| Crystal | Symmetry | Case | Method | Theoretical band gap [eV] | experiment |
|---|---|---|---|---|---|
| ordered Hf₀.₅Zr₀.₅O₂ | Pm, no. 6 | - | HSE06 hybrid DFT | 5.29 | - |
| NiAg₃ | P6₃/mmc, no. 194 | - | PBEsol+DMFT | 0.00 | - |
| Y₅CoHg₄ | P4/mmm, no. 123 | at 2 GPa | PBEsol+DMFT | 0.00 | - |
| SrAuO₂ | C2/m, no. 12 | -1.5% uniaxial strain along [010] | GW (G0W0@LDA) | 3.07 | - |
| Ba₂CoO₂Cl₂ | I4/mmm, no. 139 | on the lattice of Sr2CoO2Cl2 | r2SCAN+rVV10 | 0.00 | - |
| Mg₂MnIBr₅ | Cm, no. 8 | spins alternating (010) planes | PBEsol0 | 5.21 | - |
| SrSn₃Ti₄O₁₂ | Amm2, no. 38 | - | evGW0@PBEsol | 3.53 | - |
| Ge₅SSe₃Te | R3m, no. 160 | R3m order with 7% unlike pairs | HSE06 hybrid DFT | 0.24 | - |
| HfZrSnSe6 | R-3 | R-3 order with 100% unlike pairs | HSE06+D3 | 0.75 | - |
| NbW₂Se₂Te₄ | P3m1, no. 156 | - | rVV10 | 0.00 | - |
| AgH₄C₂N₃S₂ | P2₁/c, no. 14 | - | revPBE0 | 4.54 | - |
| HfZrSeO₅ | Pm, no. 6 | -1.5% uniaxial strain along [010], other dimensions held | r2SCAN50 | 4.33 | - |
| BaCdTiSe4 | P21/m | +2% biaxial strain in the (100) plane | HSE06 hybrid DFT | 2.33 | - |
| Ca₂ZrS₂Se₂ | I4/mmm, no. 139 | - | N12-SX | 0.66 | - |
| ordered Ge₁.₅Si₁.₅C | Pmm2, no. 25 | -3.6% uniaxial strain along [001], other dimensions held | HSE06 hybrid DFT | 0.44 | - |
| scandium(III) oxide | P6₃/mmc, no. 194 | on the lattice of Ga2O3 | HSE06 hybrid DFT | 5.00 | unstrained Sc2O3 (cubic, Ia-3): band gap 6.0 eV |
| Sn₃Se₂Te | P3̄m1, no. 164 | - | optB88-vdW | 0.00 | - |
| ordered Si₀.₅Sn₀.₅ | Fm3̄m, no. 225 | - | WC | 0.00 | - |
| ScGe2BiTe5 | P3m1 | -3% biaxial strain in the (0001) plane | vdW-DF-C09 | 0.42 | - |
| Cs₂PdF₃I | Amm2, no. 38 | - | HSE06 hybrid DFT | 2.58 | - |
| Ca5PdAg4 | P4/mmm | - | HSE06 hybrid DFT | 0.00 | - |
| carbon dioxide | P4₂/mnm, no. 136 | at 2 GPa | HSE06 hybrid DFT | 8.50 | - |
| Rb₂CsNbO₄ | I4̄2m, no. 121 | - | PBE0 | 5.59 | - |
| β1-Cu₃Al | Fm3̄m, no. 225 | +1.5% biaxial strain in the (110) plane | r2SCAN+D3(BJ) | 0.00 | - |